Computed values

When a C atom (in a molecule with no bond to the surface; bonded to 3 H and C) of intact adsorbed SiMe3(OEt) on hydroxylated α-Al2O3(0001), with 15.3 bridging OH per nm² (coverage 0.73 per nm²) is calculated with PBEsol ΔSCF on r²SCAN+rVV10 geometries (remark: not checked against measurements), the core-level C 1s binding-energy shift (relative to C bonded to 3 H and C in gaseous SiMe3(OEt)) is -0.87 eV.
We ran HSE06 ΔSCF on r²SCAN+rVV10 geometries on a C atom (in C13H17HfO4; bonded to H, O and 2 C) of the adsorbed product of the step O-Hf(MeCp)2(OMe)* + O3 → O-Hf(MeCp)(OMe)(MeCpO3)* (earlier: Hf(MeCp)2Me(OMe) binds at O-H and loses Me as CH4) on α-cristobalite SiO2(101) with 4.9 single silanols per nm² (coverage 0.61 per nm²) (remark: not checked against measurements; the product may have lower forms) and found that its core-level C 1s binding-energy shift (relative to C bonded to H, 2 C and Hf in gaseous Hf(MeCp)2Me(OMe), a mean over 4 such atoms) is 2.08 eV.
We ran PBEsol ΔSCF on r²SCAN+rVV10 geometries on a C atom (in CH4, which has no bond to the surface; bonded to 4 H) of reacted AlHMe2 (split into CH3Al (on F) and CH4 (with no bond to the surface)) on fluorinated monoclinic HfO2(-111), with 18.3 F per nm² (coverage 0.76 per nm²) (remark: not checked against measurements; the surface is metastable, as it has a lower form; other products may be lower) and found that its core-level C 1s binding-energy shift (relative to C bonded to 3 H and Al in gaseous AlHMe2) is 0.90 eV.